Calculated properties

| Crystal | Symmetry | Theory | Remark | Mean polar phonon [meV] | Mean phonon [meV] |
|---|---|---|---|---|---|
| Rb6AlSb3 (rubidium aluminum antimonide) | P21/m, monoclinic | r²SCAN | The slope is steeper than 3 meV/K, far beyond any that we have tested, so it's doubtful; By 300 K the gap moves by over half of itself, which is too much for a theory of second order | 12 | 11 |